Relaxed structures from a DFT study of these cases:
- an O vacancy with added 2 H near the interface of amorphous ZrO2 on amorphous SiO2
- an O vacancy near the interface of amorphous ZrO2 on amorphous SiO2

They can include metastable forms and reference structures, such as a clean host or a free molecule. Learned potentials proposed many of the starting structures, and made any amorphous part.

A periodic cell (H2O149Si35Zr40, charge +3, net moment 1 μB), relaxed in r2SCAN:
226
Lattice="11 0 0 0 11 0 0 0 24.5741" pbc="T T T"
Zr 8.032 7.363 -0.001
Si 7.938 2.307 0.184
O 6.978 3.644 0.158
Zr 3.221 10.724 0.213
O 0.633 8.639 0.427
O 1.166 3.241 0.554
Zr 4.304 7.556 0.853
O 6.991 1.189 0.959
O 9.262 2.742 1.056
Zr 10.583 4.628 1.064
O 8.722 5.739 1.248
O 1.537 0.218 1.293
O 6.217 7.988 1.251
Zr 10.72 10.265 1.265
O 8.969 8.632 1.439
Zr 7.206 9.999 1.52
O 3.928 0.803 1.879
Zr 2.202 2.074 2.049
O 3.293 9.165 1.988
O 8.999 0.074 2.066
O 0.531 5.917 2.327
O 4.097 3.295 2.474
O 3.408 6.614 2.459
Zr 5.615 1.895 2.658
Zr 7.797 4.935 2.864
O 0.166 1.558 2.981
O 7.334 2.945 2.998
O 0.198 9.063 2.983
O 5.801 10.735 2.995
Zr 9.2 1.86 3.122
O 9.725 4.12 3.183
Zr 1.719 7.671 3.269
O 7.536 9.117 3.403
O 1.602 3.547 3.504
Zr 9.344 8.259 3.521
Zr 3.882 4.986 3.645
O 5.888 5.395 3.554
Zr 3.724 10.401 3.564
O 2.535 0.979 3.945
O 8.254 6.514 4.089
Zr 0.252 5.05 4.286
O 8.208 0.574 4.505
O 5.315 1.655 4.634
O 2.163 5.964 4.635
O 10.925 7.141 4.601
O 2.794 8.716 4.611
Zr 1.025 1.925 4.938
Zr 6.707 10.103 4.952
O 9.926 2.345 5.294
O 3.716 3.81 5.376
O 4.684 10.189 5.375
O 0.225 0.094 5.54
O 7.417 4.305 5.541
Zr 6.597 6.176 5.516
O 9.205 8.975 5.504
O 4.493 6.247 5.63
O 6.202 8.176 5.582
O 1.193 3.877 5.827
O 10.096 5.197 6.013
Zr 9.237 0.36 6.229
Zr 4.326 2.093 6.297
Zr 4.245 8.312 6.288
Zr 10.018 7.322 6.474
O 2.28 1.425 6.611
Zr 8.889 3.658 6.595
Zr 2.78 5.219 6.649
O 7.369 10.624 6.854
O 8.093 6.665 7.029
Zr 1.289 10.616 7.184
O 0.388 8.572 7.273
O 8.415 1.843 7.4
O 5.786 2.867 7.506
O 2.802 9.377 7.474
O 1.011 5.928 7.662
O 4.711 0.625 7.817
O 3.368 6.851 7.791
O 3.29 3.725 8.02
O 10.423 10.978 8.032
O 5.103 8.741 8.125
O 0.418 3.166 8.232
Zr 6.715 1 8.338
O 5.815 5.731 8.262
O 8.903 4.281 8.623
Zr 1.659 7.711 8.647
O 2.101 0.336 9.034
Zr 7.793 6.143 9.003
Zr 2.009 2.382 9.136
Zr 5.176 3.929 9.231
O 9.835 6.744 9.182
Zr 4.042 10.244 9.164
Zr 10.99 4.823 9.254
Zr 4.819 7.231 9.554
O 6.158 10.525 9.71
O 8.555 0.979 9.91
O 6.395 2.372 9.897
O 6.896 7.671 9.874
O 3.16 8.438 9.877
O 0.549 9.051 9.987
Zr 10.44 10.772 9.98
O 3.842 2.507 10.213
O 1.125 6.382 10.261
O 6.915 4.765 10.35
O 3.956 5.538 10.414
Zr 8.163 3.217 10.518
O 1.46 3.827 10.625
O 0.271 1.407 10.706
H 8.116 0.686 10.757
O 9.177 9.318 10.83
O 9.96 4.122 10.982
Zr 10.475 7.598 11.004
Zr 7.117 9.373 11.069
O 5.106 8.549 11.384
O 3.982 10.904 11.405
O 8.815 6.659 11.757
Zr 2.39 5.468 11.863
O 7.469 0.048 12.147
Zr 4.064 1.959 12.079
Zr 0.1 2.833 12.133
Si 4.245 9.571 12.323
O 8.411 2.428 12.372
H 3.526 3.889 12.382
O 0.701 6.973 12.61
O 2.147 1.767 12.675
O 5.835 1.983 12.94
O 7.279 8.282 13.044
O 2.905 9.058 13.036
Si 7.345 1.374 13.079
Si 8.384 7.065 13.249
O 0.956 4.312 13.358
O 3.372 6.295 13.361
O 5.313 9.931 13.522
O 0.004 1.948 13.947
O 9.673 7.781 13.942
Si 1.476 1.316 14.119
O 7.729 5.93 14.168
Si 0.207 7.256 14.154
O 1.287 10.738 14.163
Si 6.255 8.824 14.257
Si 2.168 9.434 14.442
O 7.694 1.021 14.612
O 9.521 4.144 14.597
O 5.402 7.527 14.624
Si 4.316 6.303 14.671
Si 0.12 4.432 14.812
O 4.984 4.826 14.765
O 1.113 8.335 14.877
O 0.273 6.001 15.125
O 2.572 1.813 15.177
Si 8.269 4.898 15.319
O 7.248 9.503 15.316
O 3.236 9.641 15.607
O 7.105 3.894 15.827
Si 7.844 10.957 15.818
Si 5.496 3.971 16.057
O 3.574 6.544 16.098
O 4.857 2.484 16.15
O 0.555 3.694 16.158
O 9.373 10.931 16.351
Si 3.393 1.951 16.581
O 8.773 5.773 16.576
O 6.98 0.322 17.131
O 0.471 1.275 17.198
Si 3.504 9.975 17.166
O 3.378 0.56 17.367
O 4.954 4.72 17.395
O 5.035 9.647 17.447
Si 0.947 2.825 17.464
O 2.557 2.947 17.541
Si 4.311 6.212 17.518
Si 10.091 0.55 17.676
O 5.604 7.14 17.756
Si 8.96 5.732 18.181
O 2.596 9.1 18.159
Si 6.297 10.299 18.176
O 9.221 1.693 18.448
O 10.337 6.466 18.589
O 7.193 9.014 18.61
O 8.831 4.221 18.701
O 3.259 6.537 18.697
O 0.26 3.298 18.849
O 10.315 10.399 18.785
Si 6.62 7.529 18.943
O 7.824 6.508 18.974
Si 9.708 3.011 19.264
Si 2.671 7.941 19.296
O 5.938 0.112 19.519
O 1.211 7.707 19.857
Si 10.712 7.182 19.988
Si 9.802 10.082 20.293
O 5.943 7.376 20.403
O 9.816 8.472 20.423
O 3.594 8.436 20.55
O 8.325 10.646 20.629
Si 6.891 0.369 20.792
O 9.511 2.843 20.872
O 7.061 1.958 20.976
O 10.558 6.077 21.184
O 10.798 10.836 21.343
Si 4.683 7.566 21.383
Si 8.188 2.758 21.806
O 3.951 6.197 21.856
O 6.134 10.796 22.106
O 7.652 4.226 22.223
Si 10.698 6.513 22.734
O 1.043 7.473 22.712
O 5.289 8.356 22.694
Si 0.331 0.306 22.781
O 0.914 1.838 22.778
O 2.512 4.07 22.938
O 5.101 4.131 22.975
Si 3.797 5.092 23.047
O 1.631 10.262 23.118
O 8.394 1.969 23.234
O 9.419 7.357 23.221
Si 6.045 9.687 23.243
Si 6.593 4.555 23.408
Si 1.899 2.768 23.682
Si 1.51 8.654 23.67
O 10.837 5.303 23.817
O 6.687 6.094 23.824
O 10.345 0.03 24.014
O 7.466 9.36 23.971
O 3.079 8.63 24.093
O 3.019 1.765 24.322
O 3.796 5.908 24.445
O 5.21 10.227 24.553

A periodic cell (H2O149Si35Zr40, net moment 2 μB), relaxed in r2SCAN:
226
Lattice="11 0 0 0 11 0 0 0 24.5741" pbc="T T T"
Si 7.954 2.321 0.209
O 7.028 3.7 0.185
Zr 3.279 10.737 0.244
O 0.674 8.654 0.441
O 1.198 3.258 0.501
Zr 4.309 7.551 0.904
O 7.006 1.208 0.955
O 9.288 2.762 1.041
Zr 10.642 4.642 1.081
O 8.776 5.754 1.123
O 6.229 8.026 1.217
O 1.562 0.229 1.28
Zr 10.758 10.293 1.31
O 8.969 8.647 1.433
Zr 7.228 10.046 1.543
O 3.96 0.826 1.874
O 3.388 9.215 1.93
O 9.028 0.099 2.044
Zr 2.226 2.111 2.054
O 0.529 5.951 2.309
O 4.122 3.274 2.483
O 3.372 6.639 2.466
Zr 7.764 4.921 2.677
Zr 5.617 1.898 2.792
O 0.192 1.605 2.951
O 7.354 2.948 2.979
O 0.172 9.07 2.994
O 5.795 10.758 3.003
Zr 9.238 1.889 3.135
O 9.71 4.174 3.117
Zr 1.645 7.622 3.286
O 1.645 3.62 3.367
O 5.857 5.364 3.378
O 7.547 9.174 3.4
Zr 9.319 8.256 3.545
Zr 3.691 10.419 3.57
Zr 3.809 4.955 3.662
O 2.535 1.021 3.904
O 8.188 6.496 3.907
Zr 0.232 5.019 4.345
O 8.191 0.594 4.465
O 2.108 5.977 4.62
O 10.876 7.119 4.603
O 2.738 8.738 4.551
O 5.338 1.655 4.748
Zr 1.089 2.033 4.968
Zr 6.66 10.135 4.985
O 9.898 2.414 5.192
Zr 6.556 6.186 5.312
O 4.637 10.164 5.341
O 3.718 3.787 5.363
O 0.204 0.192 5.51
O 4.484 6.209 5.498
O 6.139 8.176 5.455
O 9.176 8.94 5.499
O 7.234 4.283 5.55
O 1.116 3.874 5.84
O 9.932 5.246 5.95
Zr 9.215 0.373 6.201
Zr 4.186 8.247 6.21
Zr 4.359 2.149 6.479
Zr 8.791 3.661 6.489
Zr 9.955 7.284 6.529
O 2.329 1.382 6.576
Zr 2.664 5.089 6.653
O 7.362 10.646 6.834
O 7.953 6.68 6.905
Zr 1.262 10.628 7.131
O 0.373 8.585 7.205
O 8.444 1.853 7.339
O 2.786 9.384 7.423
O 0.879 5.945 7.616
O 3.268 6.835 7.653
O 4.788 0.588 7.757
O 5.779 2.894 7.765
O 5.099 8.667 7.99
O 10.344 10.914 7.978
O 3.204 3.731 8.056
O 0.363 3.116 8.348
O 5.644 5.708 8.332
Zr 6.767 1.068 8.427
O 8.852 4.296 8.502
Zr 1.641 7.72 8.562
Zr 7.605 6.052 8.828
O 9.703 6.778 9.032
O 1.741 0.271 9.06
Zr 4.108 10.155 9.075
Zr 10.886 4.819 9.171
Zr 1.853 2.291 9.4
Zr 4.977 3.915 9.495
Zr 4.786 7.277 9.527
O 6.238 10.451 9.682
O 6.932 7.62 9.824
O 3.103 8.401 9.842
O 8.623 0.927 9.896
O 0.525 9.013 9.942
Zr 10.553 10.799 9.916
O 3.761 2.198 9.976
O 1.009 6.387 10.19
O 6.223 2.155 10.304
Zr 8.106 3.138 10.342
O 6.86 4.673 10.264
O 3.74 5.581 10.43
H 8.215 0.6 10.743
O 0.304 1.477 10.824
O 1.389 3.873 10.785
Zr 10.344 7.596 10.833
O 9.191 9.342 10.757
O 9.839 4.2 10.89
Zr 7.119 9.287 11.003
O 4.088 10.726 11.343
H 4.77 3.71 11.51
O 5.168 8.341 11.488
Zr 4.685 1.771 11.804
Zr 2.197 5.565 11.779
O 8.797 6.676 11.793
O 7.511 10.983 12.129
Zr 10.847 2.916 12.188
O 8.732 2.288 12.345
Si 4.281 9.419 12.293
O 0.612 7.059 12.541
O 2.877 2.087 12.643
O 2.95 8.824 12.981
Si 7.615 1.292 13.076
O 6.163 1.996 13.133
O 7.263 8.247 13.087
Si 8.353 7.033 13.275
O 0.914 4.362 13.375
O 3.334 6.077 13.372
O 5.261 9.857 13.566
O 0.424 1.796 13.737
Si 2.007 1.57 13.902
Si 0.173 7.42 14.078
O 9.585 7.728 14.063
O 2.22 10.996 14.085
O 7.718 5.848 14.164
Si 6.219 8.751 14.272
Si 2.311 9.443 14.344
O 8.043 0.867 14.582
O 9.649 4.203 14.632
Si 4.305 6.174 14.643
O 5.378 7.425 14.622
O 0.879 8.765 14.581
O 5.046 4.73 14.807
Si 0.237 4.618 14.86
O 0.45 6.205 15.097
O 2.634 2.309 15.187
Si 8.323 4.876 15.32
O 7.213 9.432 15.355
O 3.216 9.209 15.65
Si 7.943 10.842 15.81
O 7.198 3.851 15.881
Si 5.582 3.933 16.117
O 3.554 6.394 16.081
O 0.645 3.902 16.239
O 4.947 2.457 16.35
O 9.431 10.764 16.459
Si 3.404 2.013 16.566
O 8.84 5.772 16.56
O 3.2 0.485 17.004
O 7.048 0.339 17.065
O 0.424 1.381 17.116
Si 3.477 9.91 17.076
O 5.082 4.759 17.44
O 5.022 9.785 17.418
Si 0.973 2.888 17.462
Si 4.324 6.202 17.497
Si 10.134 0.569 17.683
O 2.58 2.88 17.669
O 5.541 7.244 17.708
Si 6.315 10.375 18.127
Si 8.962 5.745 18.168
O 2.635 9.132 18.204
O 9.224 1.702 18.441
O 10.325 6.481 18.606
O 7.165 9.063 18.586
O 8.822 4.243 18.72
O 3.269 6.532 18.682
O 10.472 10.491 18.837
O 0.256 3.323 18.852
O 7.783 6.541 18.867
Si 6.588 7.575 18.888
Si 9.709 3.023 19.262
Si 2.696 7.939 19.299
O 5.992 0.215 19.46
O 1.227 7.706 19.836
Si 10.725 7.203 19.996
Si 9.866 10.125 20.298
O 5.946 7.373 20.354
O 9.834 8.51 20.383
O 3.609 8.423 20.559
O 8.379 10.707 20.555
Si 6.942 0.416 20.749
O 9.529 2.859 20.873
O 7.091 2.003 20.966
O 10.578 6.11 21.192
Si 4.719 7.571 21.383
O 10.83 10.831 21.388
Si 8.212 2.788 21.823
O 4.008 6.194 21.857
O 6.191 10.794 22.031
O 7.691 4.261 22.234
O 5.351 8.389 22.646
O 1.068 7.52 22.699
Si 0.377 0.311 22.82
O 0.952 1.843 22.752
Si 10.732 6.546 22.752
O 2.566 4.063 22.896
O 5.154 4.139 22.982
Si 3.839 5.091 23.056
O 1.676 10.271 23.13
O 8.386 1.99 23.239
O 9.445 7.397 23.196
Si 6.095 9.723 23.212
Si 6.634 4.595 23.427
Si 1.944 2.769 23.663
Si 1.557 8.669 23.692
O 10.9 5.336 23.809
O 6.702 6.137 23.809
O 7.508 9.403 23.941
O 10.377 0.048 24.032
O 3.131 8.614 24.082
O 3.064 1.766 24.28
O 3.814 5.898 24.448
O 5.251 10.303 24.476
Zr 8.065 7.418 24.567

A periodic cell (H2O149Si35Zr40, charge +3, net moment 1 μB), relaxed in r2SCAN:
226
Lattice="11 0 0 0 11 0 0 0 24.5741" pbc="T T T"
Si 7.988 2.298 0.197
O 7.051 3.672 0.245
Zr 3.245 10.709 0.189
O 0.664 8.609 0.379
O 1.202 3.237 0.493
Zr 4.32 7.523 0.842
O 7.026 1.181 0.945
O 9.321 2.728 1.039
Zr 10.672 4.646 1.042
O 8.813 5.743 1.103
O 6.232 8.011 1.208
Zr 10.756 10.237 1.224
O 1.556 0.201 1.296
O 8.982 8.618 1.384
Zr 7.232 9.992 1.486
O 3.955 0.783 1.835
O 3.316 9.134 1.935
O 9.059 0.069 2.039
Zr 2.246 2.098 2.017
O 0.561 5.951 2.307
O 4.162 3.245 2.438
O 3.425 6.576 2.454
Zr 5.66 1.861 2.623
Zr 7.792 4.885 2.629
O 0.201 9.031 2.939
O 5.791 10.689 2.943
O 0.24 1.638 2.989
O 7.391 2.916 2.976
Zr 9.261 1.858 3.1
O 9.738 4.159 3.115
Zr 1.702 7.615 3.215
O 1.731 3.635 3.371
O 5.884 5.306 3.407
O 7.564 9.13 3.357
Zr 9.347 8.226 3.462
Zr 3.7 10.391 3.514
Zr 3.811 4.909 3.639
O 2.63 1.051 3.934
O 8.205 6.466 3.887
Zr 0.253 5.032 4.32
O 8.217 0.552 4.466
O 2.779 8.708 4.549
O 5.48 1.589 4.608
O 2.134 5.959 4.636
O 10.896 7.125 4.58
Zr 1.1 2.028 4.934
Zr 6.676 10.106 4.893
O 9.886 2.363 5.222
Zr 6.561 6.168 5.265
O 4.635 10.223 5.343
O 3.743 3.704 5.416
O 6.099 8.168 5.408
O 9.175 8.957 5.44
O 0.212 0.173 5.542
O 4.486 6.164 5.523
O 7.25 4.3 5.645
O 1.113 3.858 5.85
O 9.952 5.257 5.95
Zr 9.234 0.379 6.179
Zr 4.346 1.914 6.182
Zr 4.162 8.227 6.159
Zr 9.95 7.339 6.441
O 2.338 1.348 6.522
Zr 8.838 3.659 6.477
Zr 2.675 5.048 6.642
O 7.36 10.593 6.815
O 7.976 6.718 6.928
O 0.319 8.6 7.248
Zr 1.271 10.674 7.179
O 8.375 1.85 7.371
O 2.741 9.348 7.425
O 5.753 2.777 7.549
O 0.898 5.922 7.683
O 3.274 6.805 7.692
O 4.724 0.57 7.77
O 10.394 0.021 8.04
O 5.076 8.682 7.962
O 3.195 3.795 8.202
Zr 6.706 0.906 8.273
O 5.686 5.673 8.315
O 0.472 3.134 8.48
O 8.905 4.266 8.543
Zr 1.616 7.715 8.561
Zr 7.68 6.096 8.823
O 1.993 0.359 9.075
Zr 5.123 3.808 9.149
O 9.72 6.773 9.141
Zr 4.031 10.119 9.056
Zr 10.953 4.858 9.233
Zr 4.798 7.288 9.449
Zr 1.966 2.36 9.526
O 6.175 10.463 9.676
O 6.933 7.662 9.785
O 3.097 8.358 9.842
O 8.564 0.981 9.853
O 0.487 9.081 9.958
Zr 10.487 10.847 9.978
O 6.327 2.217 10.056
O 3.885 2.515 10.278
Zr 8.221 3.195 10.329
O 6.91 4.649 10.251
O 1.042 6.422 10.287
H 8.061 0.674 10.648
O 0.302 1.508 10.83
O 3.931 5.522 10.752
O 1.387 3.903 10.947
Zr 10.328 7.66 10.887
O 9.123 9.431 10.858
O 9.828 4.255 10.954
Zr 7.037 9.263 11.031
O 4.054 10.606 11.316
H 4.546 5.558 11.503
O 5.127 8.238 11.498
Zr 4.91 1.497 11.711
O 8.76 6.761 11.811
O 7.123 0.18 12.039
Zr 1.994 5.61 12.037
O 8.761 2.265 12.296
Zr 10.848 2.914 12.267
Si 4.213 9.305 12.302
O 0.52 7.071 12.645
O 3.262 1.938 12.725
Si 7.54 1.408 13.047
O 6.206 2.325 12.993
O 2.881 8.735 13.005
O 7.208 8.281 13.102
Si 8.302 7.063 13.307
O 0.883 4.427 13.461
O 3.325 6.047 13.452
O 0.676 1.804 13.62
O 5.182 9.824 13.55
Si 2.24 1.529 13.908
O 7.699 5.824 14.136
O 9.499 7.774 14.131
O 2.324 10.953 14.105
Si 0.078 7.475 14.194
Si 6.166 8.768 14.312
Si 2.296 9.405 14.392
O 7.934 0.9 14.515
O 0.816 8.824 14.612
O 9.638 4.193 14.657
Si 4.299 6.16 14.746
O 5.357 7.424 14.661
O 5.043 4.724 14.871
Si 0.197 4.657 14.968
O 2.7 2.32 15.217
O 0.385 6.25 15.185
Si 8.29 4.875 15.331
O 7.182 9.488 15.335
O 3.173 9.132 15.698
Si 7.917 10.896 15.789
O 7.193 3.832 15.893
Si 5.584 3.92 16.186
O 3.532 6.371 16.159
O 0.653 3.908 16.291
O 4.97 2.439 16.424
O 9.431 10.854 16.358
O 8.801 5.802 16.541
Si 3.423 1.994 16.624
O 3.184 0.456 17.004
O 7.065 0.382 17.066
O 0.428 1.383 17.127
Si 3.496 9.886 17.097
O 5.068 9.807 17.309
Si 0.979 2.876 17.517
O 5.097 4.758 17.501
Si 4.313 6.187 17.581
Si 10.111 0.584 17.654
O 2.586 2.863 17.709
O 5.502 7.264 17.755
Si 6.321 10.386 18.1
Si 8.939 5.76 18.157
O 2.729 9.123 18.276
O 9.21 1.712 18.422
O 7.177 9.075 18.548
O 10.306 6.503 18.565
O 8.821 4.249 18.68
O 3.26 6.502 18.765
O 10.385 10.455 18.774
O 0.248 3.311 18.892
O 7.757 6.537 18.869
Si 6.589 7.602 18.899
Si 9.685 3.029 19.256
O 5.957 0.197 19.439
Si 2.696 7.924 19.362
O 1.193 7.742 19.814
Si 10.702 7.21 19.963
Si 9.819 10.11 20.258
O 5.966 7.451 20.38
O 9.793 8.498 20.373
O 8.343 10.703 20.555
Si 6.894 0.388 20.741
O 3.569 8.371 20.663
O 9.466 2.863 20.86
O 7.026 1.971 21
O 10.568 6.088 21.141
O 10.813 10.824 21.327
Si 4.733 7.53 21.413
Si 8.163 2.77 21.815
O 4.09 6.106 21.843
O 6.133 10.724 22.004
O 7.641 4.233 22.267
O 1.073 7.482 22.646
O 0.931 1.825 22.729
Si 10.738 6.51 22.697
O 5.348 8.306 22.723
Si 0.356 0.294 22.758
O 2.548 4.034 22.873
O 5.122 4.058 23.093
Si 3.829 5.043 23.053
O 1.658 10.253 23.092
O 8.385 1.973 23.233
O 9.442 7.343 23.162
Si 6.071 9.683 23.207
Si 6.604 4.545 23.478
Si 1.925 2.745 23.633
Si 1.551 8.64 23.628
O 10.918 5.312 23.777
O 6.658 6.085 23.882
O 7.502 9.385 23.927
O 10.365 0.024 23.983
O 3.118 8.611 24.054
O 3.036 1.737 24.272
O 3.753 5.891 24.424
Zr 8.06 7.38 24.511
O 5.237 10.268 24.488

A periodic cell (H2O149Si35Zr40, charge +2), relaxed in r2SCAN:
226
Lattice="11 0 0 0 11 0 0 0 24.5741" pbc="T T T"
Si 8.003 2.299 0.18
O 7.051 3.652 0.196
Zr 3.253 10.709 0.186
O 0.68 8.609 0.384
O 1.202 3.242 0.491
Zr 4.324 7.526 0.846
O 7.041 1.177 0.922
O 9.336 2.732 1.022
Zr 10.658 4.641 1.057
O 8.786 5.731 1.141
O 6.239 8.008 1.203
Zr 10.765 10.24 1.224
O 1.562 0.208 1.282
O 8.994 8.618 1.394
Zr 7.254 10.005 1.486
O 3.959 0.798 1.822
O 3.341 9.155 1.907
O 9.072 0.082 2.018
Zr 2.25 2.107 2.019
O 0.556 5.952 2.308
O 4.171 3.26 2.439
O 3.423 6.591 2.451
Zr 5.669 1.871 2.605
Zr 7.8 4.906 2.714
O 7.399 2.92 2.941
O 0.213 9.048 2.941
O 5.8 10.701 2.917
O 0.254 1.633 2.978
Zr 9.279 1.871 3.098
O 9.754 4.156 3.127
Zr 1.7 7.619 3.223
O 1.731 3.641 3.369
O 5.884 5.345 3.414
O 7.587 9.164 3.361
Zr 9.361 8.25 3.489
Zr 3.706 10.4 3.505
Zr 3.827 4.924 3.649
O 2.647 1.067 3.927
O 8.225 6.509 3.923
Zr 0.271 5.04 4.331
O 8.255 0.567 4.446
O 2.786 8.722 4.521
O 5.508 1.593 4.588
O 2.149 5.971 4.633
O 10.917 7.138 4.591
Zr 1.113 2.038 4.941
Zr 6.675 10.143 4.885
O 9.924 2.382 5.205
Zr 6.568 6.199 5.309
O 4.636 10.236 5.32
O 3.751 3.733 5.409
O 6.103 8.19 5.363
O 7.334 4.308 5.502
O 4.5 6.178 5.54
O 9.217 8.981 5.459
O 0.257 0.183 5.559
O 1.131 3.872 5.853
O 9.981 5.272 5.966
Zr 9.273 0.363 6.165
Zr 4.358 1.931 6.162
Zr 4.164 8.236 6.163
O 2.354 1.384 6.516
Zr 8.857 3.674 6.462
Zr 9.976 7.346 6.473
Zr 2.682 5.067 6.662
O 7.382 10.614 6.774
O 7.976 6.727 6.915
Zr 1.316 10.705 7.223
O 8.416 1.861 7.309
O 0.34 8.617 7.266
O 2.772 9.365 7.407
O 5.745 2.85 7.519
O 4.757 0.592 7.689
O 0.898 5.943 7.686
O 3.26 6.826 7.679
O 5.12 8.642 7.924
O 10.41 0.032 8.048
Zr 6.722 0.991 8.198
O 3.186 3.81 8.219
O 5.685 5.67 8.297
O 0.474 3.152 8.489
O 8.873 4.267 8.547
Zr 1.631 7.741 8.586
Zr 7.652 6.11 8.83
Zr 4.173 10.097 9.035
O 2.093 0.397 9.067
O 9.71 6.793 9.1
Zr 5.107 3.84 9.166
Zr 10.944 4.874 9.229
Zr 1.982 2.363 9.531
Zr 4.817 7.303 9.518
O 6.265 10.586 9.548
O 8.554 1.064 9.837
O 6.937 7.634 9.845
O 3.122 8.409 9.828
O 6.317 2.265 10.016
O 0.472 9.116 9.971
Zr 10.398 10.834 9.994
O 3.884 2.527 10.323
O 6.883 4.692 10.286
O 1.021 6.442 10.287
Zr 8.192 3.237 10.364
H 8.001 0.701 10.569
O 0.301 1.486 10.823
O 3.897 5.512 10.769
O 9.043 9.435 10.815
Zr 10.246 7.707 10.86
O 1.386 3.909 10.961
O 9.832 4.26 10.951
Zr 6.742 9.284 10.991
O 4.315 10.47 11.308
H 4.501 5.594 11.526
Zr 4.97 1.47 11.699
O 5.018 8.007 11.667
O 8.783 6.692 11.82
O 7.005 0.255 12.018
Zr 1.958 5.636 12.034
Zr 10.852 2.903 12.233
O 8.758 2.266 12.308
Si 4.2 9.208 12.366
O 0.494 7.1 12.644
O 3.292 1.686 12.742
Si 7.514 1.432 13.04
O 6.205 2.395 12.988
O 2.783 8.838 13.02
O 7.182 8.235 13.097
Si 8.28 7.033 13.288
O 0.849 4.441 13.446
O 3.285 6.074 13.478
O 0.701 1.85 13.614
O 5.152 9.743 13.619
Si 2.235 1.486 13.941
O 7.684 5.792 14.13
O 9.462 7.75 14.137
Si 0.038 7.451 14.195
Si 6.176 8.7 14.332
O 2.145 10.954 14.338
O 7.897 0.872 14.496
Si 2.229 9.396 14.462
O 9.617 4.161 14.692
O 5.372 7.364 14.727
O 0.773 8.771 14.694
Si 4.272 6.137 14.764
O 4.996 4.687 14.887
Si 0.177 4.636 14.956
O 2.752 2.335 15.198
O 0.343 6.224 15.189
Si 8.273 4.868 15.336
O 7.194 9.442 15.343
O 3.167 9.085 15.721
Si 7.907 10.866 15.768
O 7.176 3.83 15.908
Si 5.57 3.906 16.2
O 3.51 6.344 16.186
O 0.669 3.886 16.27
O 9.426 10.845 16.334
O 4.985 2.417 16.458
O 8.768 5.81 16.547
Si 3.434 1.978 16.618
O 3.196 0.439 17.001
O 7.063 0.354 17.053
O 0.43 1.366 17.108
Si 3.494 9.867 17.102
O 5.064 9.779 17.323
Si 0.981 2.858 17.496
O 5.088 4.742 17.519
Si 10.109 0.571 17.629
Si 4.308 6.173 17.595
O 2.586 2.839 17.703
O 5.506 7.243 17.76
Si 6.325 10.367 18.094
Si 8.93 5.755 18.158
O 2.72 9.126 18.294
O 9.209 1.702 18.396
O 10.299 6.492 18.571
O 7.18 9.057 18.552
O 8.82 4.237 18.667
O 3.268 6.503 18.788
O 10.386 10.448 18.756
O 0.248 3.297 18.87
O 7.756 6.522 18.898
Si 6.587 7.587 18.907
Si 9.686 3.014 19.234
O 5.967 0.187 19.43
Si 2.695 7.923 19.376
O 1.192 7.724 19.822
Si 10.696 7.2 19.969
Si 9.831 10.11 20.246
O 5.953 7.449 20.384
O 9.797 8.498 20.367
O 8.357 10.704 20.541
Si 6.904 0.378 20.732
O 3.562 8.383 20.676
O 9.475 2.844 20.837
O 7.032 1.961 20.991
O 10.551 6.09 21.154
O 10.828 10.825 21.311
Si 4.726 7.535 21.422
Si 8.175 2.76 21.8
O 4.07 6.117 21.844
O 6.151 10.707 21.993
O 7.648 4.226 22.232
O 0.932 1.822 22.726
Si 10.723 6.514 22.711
O 1.065 7.478 22.651
O 5.354 8.304 22.726
Si 0.363 0.288 22.751
O 2.546 4.037 22.873
O 5.127 4.065 23.055
Si 3.831 5.044 23.051
O 1.664 10.248 23.082
O 8.413 1.968 23.216
O 9.434 7.356 23.177
Si 6.084 9.679 23.208
Si 6.613 4.54 23.446
Si 1.924 2.746 23.633
Si 1.557 8.636 23.628
O 10.895 5.314 23.788
O 6.679 6.08 23.847
O 7.51 9.379 23.93
O 10.37 0.007 23.969
O 3.126 8.603 24.041
O 3.041 1.74 24.259
O 3.772 5.883 24.427
Zr 8.056 7.368 24.541
O 5.242 10.278 24.472
